[ωB97X-D3(BJ)] ligand-exchange pathway from Al(CH3)2Cl + SiH2Cl2 to Al(CH3)Cl2 + SiH2ClCH3 in the gas phase: ΔrS(298 K, 1 bar) = -2.2 J/(mol K), vibrational zero-point term in ΔrH = 3.3 kJ/mol
[optB88-vdW//rev-vdW-DF2] the reaction CH3CO* → CH3C* + O* on Cu(111) (remark: not checked against measurements): reaction energy E_rxn, non-interacting separate adsorbates = 0.93 eV
[r²SCAN+rVV10] otherwise H-covered Si(001)-2×1, band of the rock of SiH3 bonded to Ge (4 modes per cell) at the reacting site after the step Si2H6(g) → SiH3* + SiH3* (at neighbouring atoms of two dimers in one row (bare Ge and bare Ge)), 2.4 nm² cell (remark: the product may have lower forms): lowest harmonic normal-mode frequency within the band = 507 cm^-1, highest harmonic normal-mode frequency within the band = 523 cm^-1
[PBE0-D3(BJ)//ωB97X-D3(BJ)] gas-phase dissociative ionization e⁻ + MoO(Me-amd) → Mo(Me-amd) + O⁺ + 2 e⁻, Me-amd: N,N'-dimethylacetamidinato (remark: not checked against measurements): thermochemical reaction threshold ΔE(0 K) = 20.80 eV
[HSE06] Ca4Rh3H12 (Im-3m), r2SCAN structure: specific Sharvin conductance, (001) plane = 0.290 ×10¹⁵ S/m², specific Sharvin conductance, (110) plane = 0.356 ×10¹⁵ S/m², specific Sharvin conductance, (111) plane = 0.394 ×10¹⁵ S/m²
[transition-state theory on r²SCAN+rVV10] amorphous HfO2 with 6.7 OH per nm², reaction [C6H5S]* + HfCp(NMe2)3 → NMe2* + [C6H5S]Hf(C5H5)(NMe2)2 (HfCp(NMe2)3 = (cyclopentadienyl)tris(dimethylamido)hafnium) at a full inhibitor layer of benzenethiol (bound by PhSH + OH* → C6H5S* + H2O; 4.2 per nm²), 1.19 nm² cell, gas at 10 Pa (remark: not checked against measurements; a higher saddle may lie on the way; from a constrained structure, not a true saddle; one patch of a glass that a learned potential made; with estimated vibrations): log10(net TOF / s⁻¹) at 150 °C, without competing reactions = -38.9, log10(net TOF / s⁻¹) at 250 °C, without competing reactions = -32.8, log10(net TOF / s⁻¹) at 350 °C, without competing reactions = -28.7
[RPBE on rescaled r²SCAN geometries] W2C (P-31m): formation energy from the elements = -0.04 eV atom⁻¹; vs lab value: W2C (phase not stated): formation enthalpy -26 kJ/mol, or -0.0898 eV/atom (298 K)
[RPBE ΔSCF on r²SCAN+rVV10 geometries] gaseous aniline, C atom (bonded to H and 2 C; C-C 1.39 Å; the lower in binding energy of 2 such), isolated molecule: C 1s photoelectron peak position on a vacuum-referenced binding-energy scale calibrated with one experimental line = 289.60 eV, C 1s CLS relative to C coordinated to 4 H in an isolated CH4 molecule = -1.24 eV
[PBEsol ΔSCF on r²SCAN+rVV10 geometries] pristine CoSi2(111) terminated by a complete Si–Co–Si triple layer, surface Si atom (bonded to 3 Co and 2 Si, and to O of the adsorbate; level with the adsorbate-free surface's top heavy atom; one of 2 alike) beside intact adsorbed Si(OEt)4, coverage 0.91 per nm² (remark: its lab check passed, but had no case like this): binding energy Eb of the silicon 2p3/2 level with respect to the Fermi energy after calibration to one experimental line = 99.86 eV, Si 2p3/2 core-level shift with respect to the substrate line = 0.28 eV
[HSE06 on r²SCAN geometries] underdense amorphous InGaZnO4 of density 5.53 g/cm³, O atom (bonded to 2 Ga and 1 Zn; 2.67 Å from the defect) at an O vacancy (charge +2; the missing O was bonded to 2 In and 1 Zn; nearest metals Zn at 2.8 Å, In at 2.9 Å, Zn at 3.2 Å, In at 3.3 Å and Ga at 3.6 Å) (remark: such values missed their lab check; a learned potential made the glass): nuclear quadrupole coupling constant C_Q of ¹⁷O = 5.03 MHz
[LAK on r²SCAN geometries] amorphous In-Ga-Zn oxide (In:Ga:Zn = 1:3:2), O atom (bonded to 2 Ga and 1 Zn at 1.84 to 1.98 Å), defect-free, quenched sample 4 (remark: such values missed their lab check; a learned potential made the glass): nuclear quadrupole coupling constant C_Q of ¹⁷O = 5.57 MHz
[r²SCAN+rVV10] NaCl-type MgO with 1 Be substituted for Mg per 16 formula units, (001) film at +2% biaxial strain, space group Cm (remark: not checked against measurements): effective CN of Be atoms = 3, largest beryllium shift from the ideal position = 0.65 angstrom, largest oxygen shift from the ideal position = 0.16 angstrom
[RPBE on r²SCAN geometries] RuAl (Pm-3m), germanium replacing aluminum at the fault corresponding to the peak of the [001](110) GSFE curve (remark: not checked against measurements; the straight path's top, though a path that relaxes sideways is lower): segregation energy at the site closest to the fault plane (negative = bound) = -0.209 eV
[r2SCAN] 2H-WS2 (P63/mmc), interstitial H, 2H polytype, at the measured lattice, charge -1 (remark: such values missed their lab check, which had only other elements): ΔEB(S 2p) relative to the perfect crystal (initial state, mean of 2 atoms 4.5 Å from the defect centre) = -0.44 eV, ΔEB(S 2p) relative to the perfect crystal (initial state, mean of 2 atoms 5.4 Å from the defect centre) = -0.41 eV
[LAK on r²SCAN geometries] amorphous In-Ga-Zn oxide (In:Ga:Zn = 1:2:1), Ga atom (bonded to 5 O; 3.16 Å from the defect) at interstitial H (charge -1; as H on metal; nearest metals Ga at 1.7 Å, Zn at 1.7 Å, Ga at 2.5 Å, Zn at 2.7 Å and Ga at 3.0 Å) (remark: such values missed their lab check; a learned potential made the glass; usually not the lowest form at this charge; includes a lasting rearrangement of the glass): ⁷¹Ga quadrupole coupling C_Q (eQV_zz/h) = 16.9 MHz
[r²SCAN+rVV10] Al(111) surface carrying 3.6 adsorbed iodine atoms per nm², with no termination before adsorption, 0.83 nm² cell (remark: this method missed its lab check on level shifts): work function = 4.64 eV, shift in work function (ΔΦ) caused by the surface modification = 0.45 eV
[HSE06] MgO (Fm-3m), vacancy of Mg next to a vacancy of O, charge -1, spin 1/2, about C4v symmetry, nucleus: Mg with 5 O at 2.02 to 2.14 Å, 3.12 Å from the atom with the most spin, mean of 4 alike: ²⁵Mg NQCC = 7.71 MHz, quadrupole asymmetry parameter = 0.41, ∫(ρ↑ − ρ↓) dV over the atom's Voronoi cell = 0.141 electrons, integrated s spin density inside the atomic PAW sphere = 0.006 electrons, Np↑ − Np↓ in the atom's PAW sphere = 0.008 electrons, integrated d spin density inside the atomic PAW sphere = 0.003 electrons
[r²SCAN ΔSCF on r²SCAN+rVV10 geometries] hydroxylated wurtzite ZnO(0001) surface with 5.6 OH per nm² in bridge sites, Cl atom (bonded to Zn of the surface) of reacted AlMe2Cl (split into C2H6Al (on O) and Cl (on Zn)), coverage 0.92 per nm² (remark: its lab check passed, but had no case like this; the slab has an unscreened polarization field; the slab's own field lowers the top's lines by roughly 0.2 eV against the substrate's; other products may be lower): EB(Cl 2p3/2) (adsorbate-free surface E_vac = 0, calibrated to one experimental line) = 201.56 eV
[scalar-relativistic LDA] an isolated pair of neutral Ar and Mn atoms, lowest electronic state found, classical scattering by the repulsive part of the potential, by centre-of-mass energy (remark: not checked against measurements): momentum transfer cross-section σmt at a collision energy of 100 eV = 3.13 Å², momentum transfer cross-section σmt at a collision energy of 300 eV = 1.82 Å², momentum transfer cross-section σmt at a collision energy of 1000 eV = 0.940 Å², momentum transfer cross-section σmt at a collision energy of 3000 eV = 0.440 Å²
[rev-vdW-DF2] tBuCOOH adsorbed on TiN(111), with a full layer of NH in the places of the next N, coverage 1.08 per nm², intact (remark: not checked against measurements; an idealized termination): adsorption energy, defined as E(adsorbate/surface) − E(surface) − E(free adsorbate) = -0.56 eV
[a collision-limit estimate on r²SCAN-D4//PBE0-D3(BJ)] gas-phase reaction V(NtBu)(OMe)3 → V(NtBu)(OMe)2 + OMe (remark: not checked against measurements): log10(k∞,max/s⁻¹) at 200 °C = -20.5, log10(k∞,max/s⁻¹) at 300 °C = -13.6, log10(k∞,max/s⁻¹) at 400 °C = -8.7
[PBEsol (partly with r²SCAN force constants) + T-matrix and Boltzmann transport] zinc-blende InP (F-43m), H on P's site, neutral, H relaxed off the site, like an interstitial beside a vacancy, 1e20 defects/cm³ (remark: the same calculation in r2SCAN missed its lab check): κ_lat at 300 K with the defects modeled as pure mass disorder = 45.4 W/(m·K), κ_lat at 300 K with the defect modeled as a pure force-constant perturbation = 14.7 W/(m·K)
[HSE06] C vacancy close to the SiO2/4H-SiC interface, SiO2 covering both polar faces of the 4H-SiC, 6.4 Å into the 4H-SiC from interface 1, the Si face, (0001), of 4H-SiC against SiO2, at a site bonded to 4 Si, Fermi level at the VBM of 4H-SiC, against graphite (remark: one site in one model; not checked against measurements): E^f (q = +2) = 1.61 eV, E^f (q = +1) = 3.16 eV, E^f (q = 0) = 4.77 eV, E^f (q = -1) = 7.47 eV, E^f (q = -2) = 10.23 eV
[rev-vdW-DF2 on r²SCAN+rVV10 geometries] organosilicate glass (SiCOH) with CH3/Si = 1 (Si22C22O33H66 model), reaction Si-O + HBr → Si-Br + H-O of one molecule with one Si-O bond, mean over 3 typical bonds (remark: barely checked against measurements; the glass is a bond-switching model; probably about 0.2 eV too low, to judge by coupled cluster on molecules): saddle-point energy (isolated molecule + pristine glass taken as zero) = 1.15 eV, activation energy Ea from the lowest-energy pre-reaction state at the bond = 1.26 eV